DFT results

* Ca2HBr2F (#115): r2SCAN meta-GGA magnetic moment 0.00 μB/atom